Computed values

When C₁₂H₁₇KO in No. 4 is calculated with r2SCAN+rVV10, the slope of Eg versus pressure is -201 meV/GPa, the calculated volumetric deformation potential of the energy gap is 1.66 eV, the calculated slope of the minimum direct gap vs. ln(V/V0) is 1.62 eV and the bulk modulus −V(∂P/∂V) is 8.3 GPa.
We ran r²SCAN on BiTiSe₂ in No. 13 and found that its Se 4p orbital occupancy per atom is 4.6 and its Se 4p-band center vs. EF (occupied states) is -3.69 eV.